Calculated properties

At the LAK on r2SCAN geometries level, a Zn atom (neighbours O at 1.91, 1.92 and 1.98 Å; nearest metal Zn at 2.60 Å; 1.93 Å from the defect) at an O vacancy holding one H (charge 0; as H on metal; the missing O was bonded to 4 Zn; nearest metals Zn at 1.9 Å, Zn at 1.9 Å, Zn at 2.2 Å, Zn at 2.7 Å and Zn at 2.9 Å) in Ga-Zn-O in the amorphous phase (Ga:Zn at. ratio 1:5) (remark: not checked against measurements; a learned potential made the glass; it may ionize in a larger cell; the isotropic part lacks core polarization; this form is never the stable one in HSE06) shows an isotropic HFCC of ⁶⁷Zn of 220 MHz, a ⁶⁷Zn hyperfine principal value (smallest in magnitude) of 207 MHz, a principal value of A(⁶⁷Zn) with the second-largest magnitude of 211 MHz and a largest-magnitude principal value of the ⁶⁷Zn hyperfine tensor of 241 MHz.
According to r²SCAN, a Zn atom (neighbours O at 1.90, 1.98 and 2.01 Å; nearest metal Zn at 2.72 Å; 1.9 Å from the defect) with the most spin in its sphere at an O vacancy with one H 4.0 Å away (charge 0; as H on metal; the missing O was bonded to 4 Zn; the metals nearest to the vacant site are Zn at 1.7 Å, Zn at 1.9 Å, Zn at 2.0 Å, In at 2.5 Å and Zn at 3.2 Å) in In-Ga-Zn oxide (amorphous, 5:1:6 metal atomic ratio) (remark: not checked against measurements; a learned potential made the glass; it may ionize in a larger cell; the isotropic part lacks core polarization; this form is never the stable one in HSE06) has an isotropic HFCC of ⁶⁷Zn of 246 MHz, a ⁶⁷Zn hyperfine principal value (smallest in magnitude) of 236 MHz, a principal value of A(⁶⁷Zn) with the second-largest magnitude of 237 MHz and a largest-magnitude principal value of the ⁶⁷Zn hyperfine tensor of 264 MHz.
According to LAK on r2SCAN geometries, a Zn atom (neighbours O at 1.90, 2.00, 2.02 and 2.09 Å; nearest metal Zn at 2.80 Å; 4.15 Å from the defect) at an O vacancy holding two H (charge +1; as H2; the missing O was bonded to 2 Ga and 2 Zn; nearest metals Ga at 2.2 Å, Ga at 2.3 Å, Zn at 2.3 Å, Zn at 2.4 Å and Zn at 3.4 Å) in amorphous Ga-Zn oxide (Ga:Zn = 2:1) (remark: not checked against measurements; a learned potential made the glass; the isotropic part lacks core polarization; this form is never the stable one in HSE06) has an isotropic HFCC of ⁶⁷Zn of 9.7 MHz, a ⁶⁷Zn hyperfine principal value (smallest in magnitude) of 9.3 MHz, a principal value of A(⁶⁷Zn) with the second-largest magnitude of 9.4 MHz and a largest-magnitude principal value of the ⁶⁷Zn hyperfine tensor of 10.3 MHz.
According to HSE06 on r2SCAN geometries, a Zn atom (neighbours O at 1.94, 1.95, 2.02 and 2.06 Å; nearest metal Ga at 3.03 Å; 3.72 Å from the defect) at an O vacancy holding one H (charge 0; as H on metal; the missing O was bonded to 4 In; nearest metals In at 2.2 Å, In at 2.3 Å, In at 2.6 Å, In at 2.7 Å and Ga at 3.6 Å) in underdense amorphous InGaZnO4 of density 5.53 g/cm³ (remark: not checked against measurements; a learned potential made the glass; the isotropic part lacks core polarization; this form is never the stable one in HSE06) has an isotropic HFCC of ⁶⁷Zn of 11.3 MHz, a ⁶⁷Zn hyperfine principal value (smallest in magnitude) of 10.4 MHz, a principal value of A(⁶⁷Zn) with the second-largest magnitude of 10.7 MHz and a largest-magnitude principal value of the ⁶⁷Zn hyperfine tensor of 12.9 MHz.
According to r²SCAN, a Zn atom (neighbours O at 1.92, 1.95 and 2.03 Å; nearest metal Ga at 2.56 Å; 2.07 Å from the defect) at an O vacancy with one H 3.7 Å away (charge 0; as H on metal; the missing O was bonded to 3 Ga; the metals nearest to the vacant site are Ga at 1.5 Å, Zn at 2.1 Å, Ga at 2.6 Å, Ga at 3.1 Å and In at 4.0 Å) in In-Ga-Zn oxide (amorphous, 1:4:1 metal atomic ratio) (remark: not checked against measurements; a learned potential made the glass; the isotropic part lacks core polarization; this form is never the stable one in HSE06) has an isotropic HFCC of ⁶⁷Zn of 253 MHz, a ⁶⁷Zn hyperfine principal value (smallest in magnitude) of 237 MHz, a principal value of A(⁶⁷Zn) with the second-largest magnitude of 243 MHz and a largest-magnitude principal value of the ⁶⁷Zn hyperfine tensor of 280 MHz.
At the r²SCAN level, a Zn atom (neighbours O at 1.92, 1.95, 2.15 and 2.37 Å; nearest metal In at 2.81 Å; 1.94 Å from the defect) at an O vacancy with one H 2.8 Å away (charge 0; as H on metal; the missing O was bonded to 2 In, 1 Ga and 1 Zn; the metals nearest to the vacant site are In at 1.2 Å, Zn at 1.9 Å, Ga at 2.5 Å, In at 3.2 Å and Zn at 3.4 Å) in In-Ga-Zn oxide (amorphous, 1:3:6 metal atomic ratio) (remark: not checked against measurements; a learned potential made the glass; it may ionize in a larger cell; the isotropic part lacks core polarization; this form is never the stable one in HSE06) shows an isotropic HFCC of ⁶⁷Zn of 128 MHz, a ⁶⁷Zn hyperfine principal value (smallest in magnitude) of 121 MHz, a principal value of A(⁶⁷Zn) with the second-largest magnitude of 125 MHz and a largest-magnitude principal value of the ⁶⁷Zn hyperfine tensor of 138 MHz.
According to r²SCAN, a Zn atom (neighbours O at 1.94, 1.97, 2.01 and 2.05 Å; nearest metal In at 2.96 Å; 4.78 Å from the defect) at an O vacancy with two H 2.4 and 2.7 Å away (charge +1; as H2; the missing O was bonded to 1 In, 1 Ga and 1 Zn; the metals nearest to the vacant site are Ga at 2.0 Å, Zn at 2.0 Å, In at 2.9 Å, Ga at 3.1 Å and Ga at 3.2 Å) in amorphous In-Ga-Zn oxide (In:Ga:Zn = 1:2:1) (remark: not checked against measurements; a learned potential made the glass; the isotropic part lacks core polarization; this form is never the stable one in HSE06) has an isotropic HFCC of ⁶⁷Zn of 12.7 MHz, a ⁶⁷Zn hyperfine principal value (smallest in magnitude) of 11.9 MHz, a principal value of A(⁶⁷Zn) with the second-largest magnitude of 12.3 MHz and a largest-magnitude principal value of the ⁶⁷Zn hyperfine tensor of 13.8 MHz.
At the LAK on r2SCAN geometries level, a Zn atom (neighbours O at 1.94, 1.96 and 2.04 Å; nearest metal Ga at 2.55 Å; 1.87 Å from the defect) at an O vacancy holding one H (charge 0; as H on metal; the missing O was bonded to 1 In, 1 Ga and 2 Zn; nearest metals Zn at 1.9 Å, Ga at 1.9 Å, Zn at 2.4 Å, In at 2.4 Å and Ga at 2.6 Å) in In-Ga-Zn oxide (amorphous, 3:2:1 metal atomic ratio) (remark: not checked against measurements; a learned potential made the glass; the isotropic part lacks core polarization; this form is never the stable one in HSE06) shows an isotropic HFCC of ⁶⁷Zn of 181 MHz, a ⁶⁷Zn hyperfine principal value (smallest in magnitude) of 165 MHz, a principal value of A(⁶⁷Zn) with the second-largest magnitude of 172 MHz and a largest-magnitude principal value of the ⁶⁷Zn hyperfine tensor of 206 MHz.